formula  symmetry  system  theory  result
rhombohedral PtTe  R-3m  -  r²SCAN  density of states within about 0.2 eV of the Fermi energy 0.461 states/eV per atom; mean magnitude of the group velocity on the Fermi surface 8.077 10⁵ m/s
Al2TeSe  R3m  neutral Al interstitial, 52-atom cell  r2SCAN+D4  calculated max. energy gap near EF 0.865 eV; calculated ε(lowest unoccupied) − ε(highest occupied) 0.000 eV